Simulation summary

| Crystal | Case | Method | Remark | Gibbs energy of reaction at 25 °C [kJ/mol] |
|---|---|---|---|---|
| formation of SiF(OH)₃ and GeH(SiH₃)₃ from HF and Si(OH)₃(Ge(SiH₃)₃) in an aqueous medium | undissociated species, c = 1 mol/L, pure H2O as implicit solvent only | ωB97M-V/C-PCM//B3LYP-D4 | checked against only a few measurements | -135.0 |
| aqueous reaction H2O2 + H12OSi6 (SMILES O[SiH]1[SiH2][SiH2][SiH2][SiH2][SiH2]1) → H2O + H12O2Si6 (SMILES O[SiH]1O[SiH2][SiH2][SiH2][SiH2][SiH2]1) | undissociated species, c = 1 mol/L, pure H2O as implicit solvent only | ωB97M-V/C-PCM//B3LYP-D4 | checked against only a few measurements | -515.5 |
| conversion of CH₃COOH and Si(OH)₂(CH₃)(OSiH₃) to Si(OH)₂(CH₃)(OC(O)(CH₃)) and SiH₃(OH) in aqueous medium | undissociated species, c = 1 mol/L, pure H2O as implicit solvent only | LC-ωPBE-D3(BJ)/SMD//B3LYP-D4 | checked against only a few measurements | 24.1 |
| formation of GaCl₂(OH)(H₂O) and Ga(OH)₃(H₂O) from H₂O and Ga(OH)₂(OGaCl₂(H₂O))(H₂O) in aqueous solution | undissociated species, c = 1 mol/L, pure H2O as implicit solvent only | PBE0-D3(BJ)/SMD//B3LYP-D4 | checked against only a few measurements | 44.1 |